{"formula": "Ga2SeS", "sg": "P3m1", "xc": "rev-vdW-DF2", "net magnetic moment μ [μ_B/atom]": 0.00}
{"formula": "ScHfTaO6", "sg": "P321", "xc": "r2SCAN", "net magnetic moment μ [μ_B/atom]": 0.00}
{"formula": "ScRh4In3", "sg": "Im-3m", "xc": "r2SCAN", "net magnetic moment μ [μ_B/atom]": 0.00}
{"formula": "Sc4AsSe4", "sg": "I4/m", "xc": "r2SCAN", "net magnetic moment μ [μ_B/atom]": 0.00}
{"formula": "Hg2Ge2Sb3P", "sg": "C2", "xc": "r2SCAN+rVV10", "net magnetic moment μ [μ_B/atom]": 0.00}
{"formula": "NaInTe2", "sg": "R-3m", "xc": "r2SCAN+rVV10", "net magnetic moment μ [μ_B/atom]": 0.00}
{"formula": "GeSCl2", "sg": "Pnna", "xc": "r2SCAN", "net magnetic moment μ [μ_B/atom]": 0.00}
{"formula": "Na2PdSe2", "sg": "Cmc21", "xc": "r2SCAN", "net magnetic moment μ [μ_B/atom]": 0.00}
{"formula": "BaSiO3", "sg": "P212121", "xc": "HSE06", "net magnetic moment μ [μ_B/atom]": 0.00}
{"formula": "Ti3N", "sg": "R-3c", "xc": "r2SCAN", "net magnetic moment μ [μ_B/atom]": 0.00}
{"formula": "TlCu4S3", "sg": "P4/mmm", "xc": "r2SCAN", "net magnetic moment μ [μ_B/atom]": 0.00}
{"formula": "ordered Bi2Te1.5Se1.5", "sg": "R3m", "xc": "vdW-DF-cx", "net magnetic moment μ [μ_B/atom]": 0.00}
{"formula": "Ho6P5", "sg": "C2/m", "xc": "r2SCAN+rVV10", "remark": "4f moments left out", "net magnetic moment μ [μ_B/atom]": 0.00}
{"formula": "Ag8Mg3Ga4IrF28", "sg": "Pm", "xc": "HSEsol", "net magnetic moment μ [μ_B/atom]": 0.02}
{"formula": "Ag16Zn8ZrSi7O32", "sg": "P1", "xc": "r2SCANh", "net magnetic moment μ [μ_B/atom]": 0.00}
{"formula": "BaSr15In16O40", "sg": "P1", "xc": "r2SCANh", "net magnetic moment μ [μ_B/atom]": 0.00}